First-principles data

Calculations on a free-standing (111) slab of nonpolar orthorhombic (Pbcn) HfO2 with 5 cation layers (Miller indices referred to a 4.9 × 5.7 × 5.2 Å cell, 4 H2O adsorbed per 48 Å² surface cell on each side) with PBEsol on r2SCAN+rVV10 geometries (remark: not checked against measurements; some molecules are loosely bound and turn easily; sensitive to the arrangement of H) yield an absolute difference in E_vac between the top and bottom surfaces of 0.43 eV.